Calculated properties

aluminum nitride (P6_3mc), indium on the aluminum site at the undissociated basal-plane screw dislocation, Burgers vector 1/3⟨11-20⟩, line along ⟨11-20⟩, core structure: shuffle set, in the middle of a six-membered ring, one defect per 12.4 Å of line by r2SCAN meta-GGA -> nearest-neighbor distance of In at the dislocation core, charge state 0 2.13 Å, Löwdin charge on In at the dislocation core in charge state 0 1.01 e, distance r from the core center, most stable site, charge state 0 1.3 Å, excess Voronoi volume of its most stable site in the clean dislocation core, for charge state 0 3.4 %